Simulation summary

[LAK on r2SCAN geometries] a-InGaZnO4 model prepared by cooling at 270 K/ps, O atom (bonded to 1 In and 2 Ga; 3.02 Å from the defect) at interstitial H (charge -1; as H on metal; nearest metals Zn at 1.7 Å, In at 1.9 Å, Ga at 2.9 Å, In at 3.1 Å and Ga at 3.5 Å) (remark: such values missed their lab check; a learned potential made the glass; usually not the lowest form at this charge; includes a lasting rearrangement of the glass): ¹⁷O quadrupolar coupling constant C_Q = 5.96 MHz